DFT results

1. triclinic Ag<sub>16</sub>Hg<sub>8</sub>Ge<sub>7</sub>ReO<sub>32</sub> in P1, triclinic: DFT (r2SCAN) E<sub>form</sub> -0.80 eV/atom
2. orthorhombic MgCoAl<sub>4</sub>(111) surface in Cmcm, orthorhombic: DFT (r2SCAN) surface energy per unit area 1.28 J m-2
3. tetragonal SmCuP<sub>2</sub> in I4/mmm, tetragonal: DFT (r2SCAN) modulus of rigidity (G) 70 GPa, Young modulus 173 GPa
4. triclinic ZnSb<sub>4</sub>(NH<sub>3</sub>)<sub>6</sub>S<sub>7</sub> in P-1, triclinic: DD-RSH-CAM with spin-orbit coupling calculated DD-RSH-CAM minimum direct gap minus fundamental gap 0.11 eV
5. tetragonal Ag<sub>2</sub>MgGeTe<sub>4</sub> in I-4, tetragonal: r²SCAN+rVV10 E<sub>form</sub> -0.29 eV/atom
6. rhombohedral Sr<sub>6</sub>YAl(BO<sub>3</sub>)<sub>6</sub> in R-3, rhombohedral: DFT (r2SCAN) volumetric mass density 4.25 g cm⁻³, energy above the lowest-energy combination of other phases -20 meV per atom, E<sub>coh</sub> 6.49 eV/atom
7. CdAs in Pbca: DFT (r2SCAN) total magnetic moment per atom 0.00 μB per atom
8. Ga2Si2O7 in P21/c: PBE0 calculated lowest direct bandgap 6.60 eV, volumetric mass density 4.21 g cm⁻³, energy above the lowest-energy combination of other phases 41 meV per atom
9. orthorhombic Sr<sub>3</sub>Au<sub>3</sub>Al<sub>2</sub>(001) surface in Cmcm, orthorhombic: the study of adsorption in HSE06 (starting from r²SCAN's structures) energy of adsorption of COOH from the Heyd–Scuseria–Ernzerhof (HSE06) functional -1.75 eV, energy of adsorption of HCOO from the Heyd–Scuseria–Ernzerhof (HSE06) functional -3.10 eV, adsorption energy of COOH relative to that of HCOO at the HSE06 level 1.346 eV
10. monoclinic AgCuCdSiS<sub>4</sub> in Pc, monoclinic: r²SCAN+rVV10 bulk elastic modulus 75 GPa
11. monoclinic Ag<sub>8</sub>In<sub>7</sub>IrTe<sub>8</sub>Se<sub>8</sub>(22-1) surface in C2, monoclinic: r²SCAN+rVV10 surface energy per unit area 0.43 J m-2
12. cubic Ag<sub>3</sub>SbO<sub>4</sub>(210) surface in P-43n, cubic: DFT (r2SCAN) surface energy per unit area 0.50 J m-2